Calculated properties

Within r²SCAN+SOC, a neutral Al vacancy in MgZr2Al (space group P4/mmm) (36-atom cell, from the pure elements) (remark: doubtful: it includes the strain energy of another functional's geometry) is found to have a formation enthalpy of 3.29 eV.
The (101) surface of Sc5RhIn4 (space group P4/mmm) (12.5 Å film) was studied in LDA (remark: doubtful), where its net magnetization equals 0.01 Bohr magnetons per atom.